According to PBEsol+U+V (U and V by linear response), LiAlCr4O6 (C222) (element: Cr) has a fundamental gap from Hubbard-corrected PBEsol (PBEsol+U+V) of 3.57 eV.